Calculated properties

tau-Ni23B6; r2SCAN; formation energy from the elements -0.2 eV per atom